the gas-phase oxidative addition Rh(Me-amd)(CO)2 + HF → RhH(Me-amd)F(CO)2, Me-amd: N,N'-dimethylacetamidinate by transition-state theory with Eckart tunneling on r2SCAN-D4//ωB97X-D3(BJ) (remark: the same calculation in ωB97M-V missed its lab check on rates; may be far slower at low pressure) -> log10 k at 100 °C (high-pressure limit, k in cm³ molecule⁻¹ s⁻¹) -30.9, log10 k at 200 °C (high-pressure limit, k in cm³ molecule⁻¹ s⁻¹) -27.1, log10 k at 300 °C (high-pressure limit, k in cm³ molecule⁻¹ s⁻¹) -24.6, log10 k at 400 °C (high-pressure limit, k in cm³ molecule⁻¹ s⁻¹) -22.9
bare a-Al₂O₃, ligand transfer O* + TiF4 → O-TiF3* + F*, which hands F to a top Al atom (originally bonded to 3 O), 1.11 nm² slab cell by transition-state theory on r2SCAN+rVV10 (remark: not checked against measurements; a higher saddle may lie on the way; one patch of a glass that a learned potential made) -> log10 k_ads→TS (s⁻¹) at 150 °C, adsorbed state as reactant 6.1, log10 k_ads→TS (s⁻¹) at 250 °C, adsorbed state as reactant 7.3, log10 k_ads→TS (s⁻¹) at 350 °C, adsorbed state as reactant 8.1